{"formula": "monoclinic Ge1 O4 Si1", "sg": "C2, monoclinic", "case": "C2 ordering, 12% unlike pairs", "xc": "HSE", "remark": "doubtful: it includes the strain energy of another functional's geometry", "E − E(C2 order, 75% unlike pairs) [meV atom⁻¹]": -12.99}